Within r²SCAN on HSE06 geometries, the tantalum-hydrogen pair (Ta_{Zr}–H_{i}) in baddeleyite (zirconia) (charge -1, spin 1/2, about C1 symmetry, nucleus: Ta with 1 H at 1.81 Å and 7 O at 2.07 to 2.32 Å, part of the defect and with the most spin) is found to have a net spin on the atom (in its Voronoi cell) of 0.619 electrons. Within hybrid DFT (HSE06), the phosphorus-titanium pair (P_{Si}–Ti_{Si}) in 4H-silicon carbide in P63mc (4H polytype, charge 0, spin 1/2, on the quasi-cubic site of Si and the quasi-cubic site of Si, about C1 symmetry, nucleus: Si with 4 C at 1.84 to 1.90 Å, 3.19 Å from the atom with the most spin) is found to have a net spin on the atom (in its Voronoi cell) of 0.010 electrons, a net s spin on the atom (in its PAW sphere) of 0.003 electrons, a net p spin on the atom (in its PAW sphere) of 0.003 electrons and a net d spin on the atom (in its PAW sphere) of 0.001 electrons. Within PBEsol on HSE06 geometries, S on O's site next to interstitial Cu in monoclinic HfO2 in P21/c (charge +2, spin 1/2, on the O site with 3 Hf at a mean 2.08 Å, about C1 symmetry, nucleus: Hf with 7 O at 2.06 to 2.21 Å and 1 Cu at 2.61 Å, 2.61 Å from the atom with the most spin) is found to have a net spin on the atom (in its Voronoi cell) of -0.004 electrons. The gold-chromium pair (Au_{Si}–Cr_{i}) in c-silicon (charge +1, spin 1, about C3v symmetry, nucleus: Si with 4 Si at 2.34 to 2.41 Å and 1 Cr at 2.50 Å, 2.5 Å from the atom with the most spin, mean of 3 alike) was studied in DD-PBE0 on HSE06 geometries (remark: may be spin-contaminated), where its net spin on the atom (in its Voronoi cell) equals 0.042 electrons.